Crystal, System, Functional, Remark, Nuclear quadrupole coupling constant C_Q of ¹⁷O [MHz], Quadrupolar asymmetry parameter ηQ
amorphous InGaZnO4 generated with a cooling rate of 270 K/ps, "O atom (neighbours Zn at 2.03 Å (which has 5 O), In at 2.05 Å (6 O), In at 2.14 Å (4 O); 3.57 Å from the defect) at an O vacancy holding one H (charge -1; as H on metal; the missing O was bonded to 1 In, 1 Ga and 1 Zn; nearest metals Zn at 1.6 Å, In at 2.0 Å, Ga at 2.5 Å, Zn at 3.1 Å and Zn at 3.5 Å)", r2SCAN meta-GGA, "such values missed their lab check; a learned potential made the glass; it may ionize in a larger cell; metals trap two of the electrons, and in HSE06 such forms are almost never as stable as charge +1; includes a lasting rearrangement of the glass", 5.28, 0.09